Simulation summary

| crystal | symmetry | case | observed | theory | result |
|---|---|---|---|---|---|
| Ni4SnBiSb2 | Pmm2, No. 25 | SL with (m, n) = (1, 1) | - | r2SCAN | theoretical density 9.806 g/cm3; average nearest-neighbor distance 2.593 angstrom; lattice constant a 3.573 angstrom; lattice parameter b 3.914 angstrom; lattice constant c 9.758 angstrom; mean separation ⟨d⟩ between tin and its 7 closest neighbors 2.702 angstrom |
| TaVCo2Ni2Si6 | Pm, No. 6 | SL with (m, n) = (1, 1) | - | r2SCAN | theoretical density 6.547 g/cm3; average nearest-neighbor distance 2.318 angstrom; lattice constant a 6.617 angstrom; lattice parameter b 3.820 angstrom; lattice constant c 6.747 angstrom; cell angle beta (conventional cell) 109.1 degrees |
| Mg2Cd2CoCu3 | P4/mmm | 2 + 2 superlattice | - | PBEsol | theoretical density 7.265 g/cm3; average nearest-neighbor distance 2.674 angstrom; lattice constant a 4.406 angstrom; lattice constant c 12.31 angstrom; mean separation ⟨d⟩ between magnesium and its 14 closest neighbors 2.853 angstrom; mean separation ⟨d⟩ between cadmium and its 14 closest neighbors 2.878 angstrom |
| Bi2TaNbO8 | P2 | 1 + 1 superlattice | - | r2SCAN | theoretical density 8.523 g/cm3; average nearest-neighbor distance 2.004 angstrom; lattice constant a 5.273 angstrom; lattice parameter b 5.653 angstrom; lattice constant c 5.392 angstrom; cell angle beta (conventional cell) 96.38 degrees |
| YSiGe | P6/mmm, No. 191 | SL with (m, n) = (4, 4) | - | r2SCAN | theoretical density 5.141 g/cm3; average nearest-neighbor distance 2.681 angstrom; lattice constant a 4.258 angstrom; lattice constant c 31.20 angstrom; mean separation ⟨d⟩ between silicon and its 3 closest neighbors 2.458 angstrom; mean separation ⟨d⟩ between germanium and its 3 closest neighbors 2.458 angstrom |
| CoNi | P4/mmm, No. 123 | SL with (m, n) = (3, 3) | - | PBEsol | theoretical density 9.432 g/cm3; average nearest-neighbor distance 2.442 angstrom; lattice constant a 2.443 angstrom; lattice constant c 10.41 angstrom; mean separation ⟨d⟩ between nickel and its 12 closest neighbors 2.450 angstrom; mean separation ⟨d⟩ between cobalt and its 12 closest neighbors 2.443 angstrom |
| CuAuAgIn | P21/m, No. 11 | SL with (m, n) = (2, 2) | - | PBEsol | theoretical density 12.12 g/cm3; average nearest-neighbor distance 2.728 angstrom; lattice constant a 4.995 angstrom; lattice parameter b 5.812 angstrom; lattice constant c 9.120 angstrom; cell angle beta (conventional cell) 90.77 degrees |
| Pt2Ge2TeSe | P21, No. 4 | SL with (m, n) = (2, 2) | - | HSE06 | theoretical density 10.58 g/cm3; average nearest-neighbor distance 2.512 angstrom; lattice constant a 6.150 angstrom; lattice parameter b 6.154 angstrom; lattice constant c 6.153 angstrom; cell angle beta (conventional cell) 90.89 degrees |
| Mg4NiPdAl2 | P-6m2, No. 187 | SL with (m, n) = (3, 3) | - | r2SCAN | theoretical density 3.789 g/cm3; average nearest-neighbor distance 2.659 angstrom; lattice constant a 4.336 angstrom; lattice constant c 25.54 angstrom; mean separation ⟨d⟩ between palladium and its 11 closest neighbors 2.786 angstrom; mean separation ⟨d⟩ between nickel and its 11 closest neighbors 2.753 angstrom |
| ZnRuPt3 | P2/m | 1 + 1 superlattice | - | r2SCAN | theoretical density 16.95 g/cm3; average nearest-neighbor distance 2.581 angstrom; lattice constant a 4.774 angstrom; lattice parameter b 2.776 angstrom; lattice constant c 11.24 angstrom; cell angle beta (conventional cell) 98.72 degrees |
| Ta2Mo2CoIrRh2 | Pmmm, No. 47 | SL with (m, n) = (2, 2) | - | r2SCAN | theoretical density 14.29 g/cm3; average nearest-neighbor distance 2.723 angstrom; lattice constant a 3.890 angstrom; lattice parameter b 3.935 angstrom; lattice constant c 15.34 angstrom; mean separation ⟨d⟩ between iridium and its 12 closest neighbors 2.767 angstrom |
| Cu4Ge2Se3S3 | Pmm2, No. 25 | SL with (m, n) = (2, 2) | - | r2SCAN | theoretical density 5.097 g/cm3; average nearest-neighbor distance 2.308 angstrom; lattice constant a 3.872 angstrom; lattice parameter b 11.40 angstrom; lattice constant c 10.82 angstrom; mean separation ⟨d⟩ between selenium and its 4 closest neighbors 2.407 angstrom |
| HfGeN2O | I4mm | - | - | HSE06 | theoretical density 6.511 g/cm3; average nearest-neighbor distance 1.885 angstrom; lattice constant a 3.806 angstrom; lattice constant c 10.39 angstrom; mean separation ⟨d⟩ between germanium and its 5 closest neighbors 1.955 angstrom |
| SnPbTe2 | P-6m2, No. 187 | SL with (m, n) = (4, 4) | - | r2SCAN | theoretical density 7.048 g/cm3; average nearest-neighbor distance 3.242 angstrom; lattice constant a 4.474 angstrom; lattice constant c 31.59 angstrom; mean separation ⟨d⟩ between lead and its 6 closest neighbors 3.277 angstrom; mean separation ⟨d⟩ between tin and its 6 closest neighbors 3.226 angstrom |
| β-V2N | P-31m | - | density = 5.99 g/cm³ (specific gravity), a = 4.91, c = 4.55 Å (β, hexagonal, beta phase, range VN0.37 to VN0.493) | r2SCAN | theoretical density 6.210 g/cm3; average nearest-neighbor distance 1.983 angstrom; lattice constant a 4.874 angstrom; lattice constant c 4.520 angstrom; mean separation ⟨d⟩ between vanadium and its 3 closest neighbors 1.983 angstrom |
| K2AlRhSeS3 | Cm, No. 8 | SL with (m, n) = (2, 2) | - | HSE06 | theoretical density 3.791 g/cm3; average nearest-neighbor distance 2.601 angstrom; lattice constant a 15.75 angstrom; lattice parameter b 3.678 angstrom; lattice constant c 12.61 angstrom; cell angle beta (conventional cell) 113.2 degrees |